Calculated properties

With DFT-LDA, we obtain for MgHfNiZn (#216) a formation enthalpy of -0.3 eV/atom.
With DFT (PBEsol), we obtain for MgYScCo2 (#119) a formation enthalpy of -0.1 eV/atom.